Simulation summary

Within PBEsol on r2SCAN+rVV10 geometries, a Wulff-shaped particle of brookite (Pbca) TiO2 (with water at a chemical potential of -1.0 eV from a free molecule's energy at 0 K, from bulk and surface energies alone) (remark: the same calculation in r2SCAN+rVV10 missed its lab check; probably wrong, as the bulk phases come out in the wrong order) is found to have an equivalent sphere diameter above which it is more stable than the rutile (P42/mnm) phase (at that phase's density) of 2.5 nm.